First-principles data

PBEsol predicts that the (11-20) surface of Pb4SnS4Te [R3m] (8.5 Å film) (remark: doubtful: the cells may differ in a second way, such as a distortion that only some of them made, so their differences needn't come from the stated change) has a theoretical energy band gap of 0.9 eV.

HSE12s gives a (100)-oriented slab of Co-Sn compound CoSn₂ (~13 Å thick, outermost Sn replaced by Zr) a N(E) within ~0.2 eV of EF of 0.522 states/eV per atom.

PBEsol gives AgMnSe₂ (silver manganese selenide) [P3̄m1] a N(E) within ~0.2 eV of EF of 0.431 states/eV per atom, a Fermi-surface average of vF of 3.680 10⁵ m/s, a near-EF spin polarization of 58.84 % and a max. atomic spin moment ms of 3.798 μ_B.

r²SCAN predicts that the point defect Cu_Co (16-fold site) in Zr-Co compound ZrCo₅ [F4̄3m] (1 of 20 replaced) has a unit cell dimension a of 6.720 Å, an average bond length at the dopant site (16 nearest neighbors) of 2.822 Å and a ΔV_atom/V_atom of 0.147 %.